Task: estimate the rev-vdW-DF2 result for the decomposition of surface-bound CH2C(CH)O to surface-bound CHC(CH)O and hydrogen adatom on Ru(10-15) (remark: this method missed its lab check).
Answer: reaction barrier measured from the adsorbed reactant 0.75 eV

Q: What does optB88-vdW//rev-vdW-DF2 give for the reaction PO* → O* + P* on Al-terminated RuAl(100) (remark: the same calculation in rev-vdW-DF2 missed its lab check)?
A: The reaction barrier measured from the adsorbed reactant is 0.35 eV.

Task: estimate the r2SCAN+rVV10//rev-vdW-DF2 result for CHNC* decomposition to CH* + CN* on an Si-terminated IrSi(011) slab with axes labelled so that b < a < c (remark: the same calculation in rev-vdW-DF2 missed its lab check).
Answer: reaction barrier measured from the adsorbed reactant 1.05 eV

Q: What does RPBE//rev-vdW-DF2 give for AlH(CH3)2(ads) → Al(CH3)2(ads) + H(ads) on θ-CuAl2(001) (Al termination, Cu precoverage 21.9 nm⁻²) (1.46 nm² cell) (remark: the surface itself rearranges; the layer rearranges into a lower form than its reference; it may split as it lands; the layer has a lower arrangement that the search missed; the barrier may be too high, as the path starts above the reactants' lowest state; counts from the reactant's rearranged layer; the layer is metastable; the top lies below the separated reactants or products)?
A: The reaction barrier measured from the adsorbed reactant is 0.86 eV.

Task: estimate the r2SCAN+rVV10//rev-vdW-DF2 result for the reaction SiH3Cl* → SiH3* + Cl* on Si-terminated ZrSi2(021) (axes c < a < b) (remark: the same calculation in rev-vdW-DF2 missed its lab check; DFT didn't follow the whole path).
Answer: reaction barrier measured from the adsorbed reactant 0.15 eV and ETS − E(gas-phase reactant) -0.35 eV

Q: What does optB88-vdW//rev-vdW-DF2 give for the surface reaction cyclo[C(CH3)(SiH)CHCHCHCH](ads) → MeCp(ads) + SiH(ads) on PtSi(011) with Si termination (b < a < c setting) (remark: the same calculation in rev-vdW-DF2 missed its lab check)?
A: The reaction barrier measured from the adsorbed reactant is 0.58 eV.

Task: estimate the optB88-vdW//rev-vdW-DF2 result for breakdown of CCC already adsorbed on Ni/Si-terminated NiSi(111) into C2* and adsorbed C (remark: the same calculation in rev-vdW-DF2 missed its lab check; a much lower path may exist).
Answer: reaction barrier measured from the adsorbed reactant 2.07 eV

Q: What does rev-vdW-DF2 give for the decomposition of surface-bound CHCHCHC to surface-bound CCHCHC and hydrogen adatom on Rh(211) (remark: this method missed its lab check)?
A: The reaction barrier measured from the adsorbed reactant is 0.74 eV.